monoclinic Cu₂CdGeTe₂Se₂ in C2
functional: r2SCAN
Cu-site bond length averaged over the 4 nearest neighbours: 2.494 Å

monoclinic CuCdGaTe₃ in Cm
functional: PBEsol
Cu-site bond length averaged over the 4 nearest neighbours: 2.546 Å

monoclinic CuCdI₃ in C2/m
functional: rVV10
Cu-site bond length averaged over the 4 nearest neighbours: 2.604 Å

monoclinic CrCuTe₄ in P2/m
functional: r2SCAN
Cu-site bond length averaged over the 4 nearest neighbours: 2.565 Å

monoclinic ordered CuBr₁.₅Cl₀.₅ in Pm
functional: rVV10
Cu-site bond length averaged over the 4 nearest neighbours: 2.417 Å

monoclinic copper monoiodide in C2/m
functional: rVV10
Cu-site bond length averaged over the 4 nearest neighbours: 2.562 Å

monoclinic CuBrCl in P2₁/m
functional: rVV10
Cu-site bond length averaged over the 4 nearest neighbours: 2.378 Å

monoclinic Cu₂ZnSnSeTe₃ in Cm
functional: r2SCAN
Cu-site bond length averaged over the 4 nearest neighbours: 2.534 Å